First-principles data

CoInSn2 in #187 | GGA-PBEsol | mean atomic volume 22 Å³ per atom
Ti4C3N in Pm-3m | PW91 | DOS near E_F (about ±0.2 eV) 0.225 states/eV per atom | Voigt–Reuss–Hill shear modulus 195.3 GPa | E_VRH 468.9 GPa | C11 533.0 GPa | C12 124.4 GPa | C44 189.6 GPa
MnP-type FeP | GGA-PBEsol (remark: doubtful) | DOS near E_F (about ±0.2 eV) 0.249 states/eV per atom
Nb3AlCN3 in Pmm2 | PET-OMat-S (machine-learned potential) (remark: without LO-TO splitting) | highest Γ-point phonon frequency 632 cm-1
Ga5P2As2Sb in R3m, +3% biaxial strain in the (0001) plane | GGA-PBE | strain along the (0001) plane normal -1.224 %
hexagonal close-packed Re, +0.8% axial strain in the [1-100] direction | GGA-PBE | lattice parameter along the a axis 2.787 angstrom | lattice parameter c 4.473 angstrom | mass density 20.66 g cm⁻³ | mean nearest-neighbour (NN) spacing 2.752 angstrom | shortest Re–neighbor distance in the first coordination shell 2.752 angstrom | first-shell Re bond distance (max.) 2.787 angstrom [measured: unstrained Re (hcp, P63/mmc): density 21 g/cm³ (293 K); unstrained Re (hexagonal, P63/mmc): a = 2.76, c = 4.458 Å]
Ge3SSeTe in #107 | LDA | theoretical band gap E_g 0.3 eV
MoReS4 in #187 | PBEsol+D3(BJ)-ATM | DOS near E_F (about ±0.2 eV) 0.478 states/eV per atom